Calculated properties

TaW2B (space group I41/amd) / DFT-r2SCAN / V/N: 13.6 A^3/atom
LiMg3B8C8 (space group P2) / DFT-r2SCAN / V/N: 9.4 A^3/atom
Cs2Cd5SnSe8 (space group No. 9) / r2SCAN+rVV10 / V/N: 32.0 A^3/atom
tetragonal perovskite TiSnO3 / DFT-r2SCAN / V/N: 13.3 A^3/atom